DFT results

HSE predicts that Cu2AgFrSe2 [C2/m] (+1% biaxial strain in the (010) plane) has a calculated direct band gap of 2.687 eV.